1. O$_6$P$_2$Sn (Cc): r2SCAN 2p-projected electron count per O site in the occupied bands 4.9, O 2p-band center vs. VBM (occupied states) -4.05 eV
2. Ca2IrPtN (P4/mmm): r2SCAN 5d-projected electron count per Ir site in the occupied bands 7.7, DOS-weighted average of E − E$_F$ over occupied Ir 5d states -2.85 eV, 5d-projected electron count per Pt site in the occupied bands 9.5, DOS-weighted average of E − E$_F$ over occupied Pt 5d states -1.94 eV, 2p-projected electron count per N site in the occupied bands 4.3, DOS-weighted average of E − E$_F$ over occupied N 2p states -5.28 eV
3. IrLaSi$_2$ (Cmcm): r2SCAN 3p-projected electron count per Si site in the occupied bands 2.8, DOS-weighted average of E − E$_F$ over occupied Si 3p states -3.49 eV
4. FKNb$_2$O$_6$Sr (Immm): r2SCAN 2p-projected electron count per F site in the occupied bands 5.7, F 2p-band center vs. VBM (occupied states) -4.16 eV
5. Al$_8$Eu$_3$Gd (R3m): r2SCAN 4f-projected electron count per Gd site in the occupied bands 7.0, DOS-weighted average of E − E$_F$ over occupied Gd 4f states -5.35 eV, 3p-projected electron count per Al site in the occupied bands 2.1, DOS-weighted average of E − E$_F$ over occupied Al 3p states -2.85 eV
6. TiSnS2 (R-3m): r2SCAN 3d-projected electron count per Ti site in the occupied bands 2.8, DOS-weighted average of E − E$_F$ over occupied Ti 3d states -3.33 eV, 5s-projected electron count per Sn site in the occupied bands 1.7, DOS-weighted average of E − E$_F$ over occupied Sn 5s states -6.54 eV, 5p-projected electron count per Sn site in the occupied bands 2.0, 3p-projected electron count per S site in the occupied bands 4.6
7. Ba$_2$GeSe (Cmcm): r2SCAN+rVV10 4p-projected electron count per Se site in the occupied bands 5.4, DOS-weighted average of E − E$_F$ over occupied Se 4p states -3.55 eV
8. Bi$_4$La$_3$Sr (P2/c): r2SCAN+rVV10 5d-projected electron count per La site in the occupied bands 2.0, 4f-projected electron count per La site in the occupied bands 0.1, DOS-weighted average of E − E$_F$ over occupied La 4f states -0.63 eV, 6s-projected electron count per Bi site in the occupied bands 1.7, DOS-weighted average of E − E$_F$ over occupied Bi 6s states -9.72 eV, 6p-projected electron count per Bi site in the occupied bands 4.0